1. InTe (Fm-3m): Meep, on r2SCAN wire-grid extinction ratio (ER) at λ = 193 nm 13.4 dB, wire-grid transmittance T at λ = 193 nm 25 %
2. LaNi<sub>3</sub>In<sub>6</sub> (Pmmn): Meep, on r2SCAN wire-grid extinction ratio (ER) at λ = 193 nm 11.0 dB, wire-grid transmittance T at λ = 193 nm 28 %
3. β′-As<sub>2</sub>Te<sub>3</sub>: Meep, on r2SCAN+rVV10 with the gap of HSE06 wire-grid extinction ratio (ER) at λ = 193 nm 5.5 dB, wire-grid transmittance T at λ = 193 nm 19 %
4. Mg<sub>6</sub>Rh<sub>5</sub> (Immm): Meep, on r2SCAN wire-grid extinction ratio (ER) at λ = 193 nm 3.9 dB, wire-grid transmittance T at λ = 193 nm 17 %
5. Sc2SiS (Cmcm): Meep, on r2SCAN wire-grid extinction ratio (ER) at λ = 193 nm 26.2 dB, wire-grid transmittance T at λ = 193 nm 28 %
6. Cr<sub>2</sub>Ta<sub>2</sub>O<sub>11</sub> (R-3m), gap: HSE06, wavelength: 193, period: 100, width: 30, height: 150: an index that was given by hand (remark: with an index that was given by hand) wire-grid extinction ratio (ER) at λ = 193 nm 31.1 dB, wire-grid transmittance T at λ = 193 nm 28 %, Re(ñ) of the film at 193 nm 2.01, k<sub>film</sub>(193 nm) 1.35
7. SrNi<sub>5</sub>As<sub>3</sub> (Cmcm): Meep, on r2SCAN wire-grid extinction ratio (ER) at λ = 193 nm 27.5 dB, wire-grid transmittance T at λ = 193 nm 28 %
8. Mn<sub>7</sub>InN<sub>2</sub> (P4/mmm): Meep, on r2SCAN wire-grid extinction ratio (ER) at λ = 193 nm 17.9 dB, wire-grid transmittance T at λ = 193 nm 28 %
9. cubic CdF<sub>2</sub>: Meep, on r2SCAN with the gap of HSE06 wire-grid extinction ratio (ER) at λ = 193 nm 2.8 dB, wire-grid transmittance T at λ = 193 nm 80 %
10. Y<sub>2</sub>ThNi (Pnma): Meep, on r2SCAN wire-grid extinction ratio (ER) at λ = 193 nm 9.1 dB, wire-grid transmittance T at λ = 193 nm 24 %
11. HgIn6Te4 (P-1): Meep, on r2SCAN+rVV10 wire-grid extinction ratio (ER) at λ = 193 nm 8.2 dB, wire-grid transmittance T at λ = 193 nm 26 %
12. Fe<sub>8</sub>Co<sub>3</sub> (C2/m), gap: HSE06, wavelength: 193, period: 100, width: 30, height: 150: Meep, on r2SCAN wire-grid extinction ratio (ER) at λ = 193 nm 6.7 dB, wire-grid transmittance T at λ = 193 nm 21 %
13. Bi3Se4Br (C2/m): Meep, on r2SCAN+rVV10 with the gap of HSE06 wire-grid extinction ratio (ER) at λ = 193 nm 9.9 dB, wire-grid transmittance T at λ = 193 nm 26 %
14. delta′-SrSiO<sub>3</sub>: Meep, on r2SCAN with the gap of HSE06 wire-grid extinction ratio (ER) at λ = 193 nm 0.0 dB, wire-grid transmittance T at λ = 193 nm 96 %
15. TiNi<sub>7</sub> (P4/mmm): Meep, on r2SCAN wire-grid extinction ratio (ER) at λ = 193 nm 11.0 dB, wire-grid transmittance T at λ = 193 nm 26 %
16. Ba<sub>2</sub>SrZn<sub>2</sub>P<sub>4</sub> (C2/m): Meep, on r2SCAN with the gap of HSE06 wire-grid extinction ratio (ER) at λ = 193 nm 19.7 dB, wire-grid transmittance T at λ = 193 nm 29 %
17. Sc<sub>4</sub>O (Cmm2), gap: HSE06, wavelength: 193, period: 100, width: 30, height: 150: Meep, on r2SCAN wire-grid extinction ratio (ER) at λ = 193 nm 18.3 dB, wire-grid transmittance T at λ = 193 nm 27 %
18. ErBO3 (C2/c): Meep, on r2SCAN with the gap of HSE06 wire-grid extinction ratio (ER) at λ = 193 nm -0.1 dB, wire-grid transmittance T at λ = 193 nm 96 %
19. Sc3SbTe3 (I4132), gap: HSE06, wavelength: 193, period: 100, width: 30, height: 150: an index that was given by hand (remark: with an index that was given by hand) wire-grid extinction ratio (ER) at λ = 193 nm 18.8 dB, wire-grid transmittance T at λ = 193 nm 27 %, Re(ñ) of the film at 193 nm 1.57, k<sub>film</sub>(193 nm) 1.55
20. Tb<sub>4</sub>IrAg (F-43m), gap: HSE06, wavelength: 193, period: 100, width: 30, height: 150: Meep, on r2SCAN wire-grid extinction ratio (ER) at λ = 193 nm 13.9 dB, wire-grid transmittance T at λ = 193 nm 25 %
21. In<sub>4</sub>GeSb<sub>2</sub>Te (I-42m): Meep, on r2SCAN+rVV10 with the gap of HSE06 wire-grid extinction ratio (ER) at λ = 193 nm 12.0 dB, wire-grid transmittance T at λ = 193 nm 29 %
22. Sr<sub>2</sub>GaNbO<sub>6</sub> (I4/m), gap: HSE06, wavelength: 193, period: 100, width: 30, height: 175: Meep, on r2SCAN+U with the gap of HSE06 wire-grid extinction ratio (ER) at λ = 193 nm 51.1 dB, wire-grid transmittance T at λ = 193 nm 23 %
23. Bi<sub>4</sub>Te<sub>3</sub> (R-3m): Meep, on r2SCAN+rVV10 wire-grid extinction ratio (ER) at λ = 193 nm 9.5 dB, wire-grid transmittance T at λ = 193 nm 23 %
24. wolframite-type ScNbO4 (P2/c), gap: HSE06, wavelength: 193, period: 100, width: 30, height: 150: an index that was given by hand (remark: with an index that was given by hand) wire-grid extinction ratio (ER) at λ = 193 nm 30.9 dB, wire-grid transmittance T at λ = 193 nm 21 %, Re(ñ) of the film at 193 nm 2.68, k<sub>film</sub>(193 nm) 0.84
25. LuNiSn4 (Cmmm): Meep, on r2SCAN wire-grid extinction ratio (ER) at λ = 193 nm 12.4 dB, wire-grid transmittance T at λ = 193 nm 30 %
26. UPt<sub>6</sub>Cu (P4/mmm): Meep, on r2SCAN wire-grid extinction ratio (ER) at λ = 193 nm 18.9 dB, wire-grid transmittance T at λ = 193 nm 29 %
27. LuVO<sub>3</sub> perovskite: Meep, on r2SCAN+U with the gap of HSE06 wire-grid extinction ratio (ER) at λ = 193 nm 12.2 dB, wire-grid transmittance T at λ = 193 nm 45 %
28. orthorhombic Al<sub>2</sub>Mo<sub>3</sub>O<sub>12</sub>, gap: HSE06, wavelength: 193, period: 100, width: 30, height: 100: Meep, on r2SCAN with the gap of HSE06 wire-grid extinction ratio (ER) at λ = 193 nm 27.8 dB, wire-grid transmittance T at λ = 193 nm 42 %
29. CoTi<sub>2</sub>O<sub>5</sub> (Cmcm): Meep, on r2SCAN+U with the gap of HSE06 wire-grid extinction ratio (ER) at λ = 193 nm 41.8 dB, wire-grid transmittance T at λ = 193 nm 27 %
30. La<sub>8</sub>Co<sub>3</sub> (R-3): Meep, on r2SCAN wire-grid extinction ratio (ER) at λ = 193 nm 7.0 dB, wire-grid transmittance T at λ = 193 nm 24 %
31. MnFe4Ga (P3m1): Meep, on r2SCAN wire-grid extinction ratio (ER) at λ = 193 nm 18.2 dB, wire-grid transmittance T at λ = 193 nm 26 %
32. orthorhombic CaTiO<sub>3</sub>, gap: HSE06, wavelength: 193, period: 100, width: 30, height: 150: an index that was given by hand (remark: with an index that was given by hand) wire-grid extinction ratio (ER) at λ = 193 nm 37.0 dB, wire-grid transmittance T at λ = 193 nm 27 %, Re(ñ) of the film at 193 nm 2.35, k<sub>film</sub>(193 nm) 1.05